Computed values

[HSE06 on r2SCAN geometries] InGaZnO4 in the amorphous state, In atom (bonded to 6 O; 3.92 Å from the defect) at an O vacancy holding two H (charge 0; as two H on metals; the missing O was bonded to 1 Ga and 2 Zn; nearest metals Zn at 1.5 Å, Zn at 2.7 Å, Zn at 2.8 Å, Zn at 3.5 Å and Ga at 3.5 Å) (remark: such values missed their lab check, which had only other elements; a learned potential made the glass; the structure isn't a minimum in HSE06; includes a lasting rearrangement of the glass): quadrupole coupling C_Q of ¹¹⁵In = 275 MHz
[HSE06 on r2SCAN geometries] amorphous oxide with a metal composition of In:Ga:Zn = 3:1:1, In atom (bonded to 5 O; 3.24 Å from the defect) at interstitial H (charge -1; as H on metal; nearest metals In at 1.9 Å, In at 2.1 Å, In at 2.9 Å, In at 3.2 Å and In at 3.7 Å) (remark: such values missed their lab check, which had only other elements; a learned potential made the glass; usually not the lowest form at this charge; includes a lasting rearrangement of the glass): quadrupole coupling C_Q of ¹¹⁵In = -350 MHz
[DFT (r2SCAN)] amorphous In-Ga-Zn oxide (In:Ga:Zn = 1:1:2), In atom (bonded to 4 O; to 5 O without the defect; 3.23 Å from the defect) at interstitial H (charge +1; as a hydroxyl; nearest metals Zn at 2.3 Å, Ga at 2.4 Å, Ga at 2.7 Å, Zn at 2.9 Å and Zn at 3.1 Å) (remark: such values missed their lab check, which had only other elements; a learned potential made the glass; includes a lasting rearrangement of the glass): quadrupole coupling C_Q of ¹¹⁵In = 196 MHz, field-gradient asymmetry η = 0.69
[LAK on r2SCAN geometries] amorphous In-Zn oxide (In:Zn = 5:1), In atom (bonded to 5 O; 3.12 Å from the defect) at interstitial H (charge -1; as H on metal; nearest metals In at 2.0 Å, In at 2.0 Å, In at 2.7 Å, In at 3.1 Å and In at 3.2 Å) (remark: such values missed their lab check, which had only other elements; a learned potential made the glass; usually not the lowest form at this charge; includes a lasting rearrangement of the glass): quadrupole coupling C_Q of ¹¹⁵In = 170 MHz